DFT results

Calculations on a gain peak (mostly the O-H stretch of OH bonded to Si) in the infrared difference spectrum (after less before, reacting groups only, field normal to the surface, 20 cm-1 line width) of the step O-SiMe3* + AlMe3 → O-AlMe2* + SiMe4 (earlier: SiMe3(NMe2) binds at O-H and loses NMe2 as HNMe2) on α-cristobalite SiO2(101) with 4.9 single silanols per nm² (1.6 nm² cell) with r²SCAN+rVV10 (remark: such values missed their lab check in r2SCAN+rVV10; the product may have lower forms) yield a harmonic frequency ω of 3777 cm⁻¹.